{"formula": "tetragonal PbTiO3(100)/GeS(100)", "xc": "r2SCAN+rVV10 with HSE06 band edges", "valence offset (film less substrate) [eV]": -0.99, "conduction offset (film less substrate) [eV]": 0.17}
{"formula": "Al(110)/Gd2O3(110) stack", "xc": "r2SCAN+rVV10", "shortest distance across [Å]": 1.81, "interface dipole [eV]": 2.81}
{"formula": "NbAs2(20-1)/MgO(100)", "xc": "r2SCAN+rVV10 with HSE06 band edges", "remark": "this method failed a lab check: a barrier's change between two metals on one substrate", "electron barrier [eV]": 4.95, "hole barrier [eV]": 1.74}
{"formula": "a-La0.6Ga0.4O1.5 on top of 1L WS2", "xc": "dielectric-dependent PBE0", "remark": "a learned potential made the glass; this method failed its lab check", "theoretical insulator gap [eV]": 5.360}
{"formula": "Hf(10-11)/Pr2O2Te(103) stack", "xc": "r2SCAN+rVV10", "remark": "this method failed a lab check: work of separation", "work of separation [J/m²]": 1.81}
{"formula": "Ir2Si(100)/Pt(100) stack", "xc": "r2SCAN+rVV10", "work of separation [J/m²]": 4.75, "shortest distance across [Å]": 2.44, "contact potential [eV]": -1.24}
{"formula": "Rh(111)/AlAs(111)A stack", "xc": "r2SCAN+rVV10", "shortest distance across [Å]": 2.37, "interface dipole [eV]": 0.05}
{"formula": "1L MoSe2 contacted by Sb(0001)", "xc": "r2SCAN+rVV10", "unrelaxed work of separation [J/m²]": 0.266, "spacing [Å]": 3.473, "work function of the contact [eV]": 4.225, "change of vacuum level on adding the sheet [eV]": -0.018}
{"formula": "GaAs/Al0.0625Ga0.9375As0.75P0.25 heterostructure, strained to GaAs (110)", "xc": "HSE06 with spin–orbit coupling", "electron barrier from the first layer into the second [eV]": 0.110, "hole barrier from the first layer into the second [eV]": 0.118, "theoretical first layer's gap [eV]": 1.304, "theoretical second layer's gap [eV]": 1.532}
{"formula": "P63/mmc MoSe2(0001) on F-43m InAs(111)A", "xc": "r2SCAN+rVV10 with HSE06 band edges", "valence offset (film less substrate) [eV]": -0.84, "conduction offset (film less substrate) [eV]": 0.27}
{"formula": "P63/mmc AuSn(10-10) on Pnnm PtGe2(010)", "xc": "r2SCAN+rVV10", "work of separation [J/m²]": 1.77, "shortest distance across [Å]": 2.56, "contact potential [eV]": -0.25}
{"formula": "TiSi2/Si(111) Schottky contact, with Be segregation", "xc": "r2SCAN", "interface energy [J/m²]": 1.34}
{"formula": "largely disordered Mo3Ca/a-HfO2 interface, with 4.5 interfacial O atoms per nm²", "xc": "r2SCAN with HSE06 band edges", "remark": "a learned potential made the glass; doubtful", "hole barrier [eV]": 4.472}
{"formula": "BAs(110)/AlF3(01-12)", "xc": "r2SCAN+rVV10 with HSE06 band edges", "valence offset (film less substrate) [eV]": 7.47, "conduction offset (film less substrate) [eV]": -1.52}
{"formula": "Pt(111) on Si3N4(10−10) (α-silicon nitride structure)", "xc": "r2SCAN+rVV10", "spacing [Å]": 1.94}
{"formula": "Ti8C5(01-12)/YPd3(110) stack", "xc": "r2SCAN+rVV10", "work of separation [J/m²]": 3.56, "shortest distance across [Å]": 2.06, "contact potential [eV]": -0.49}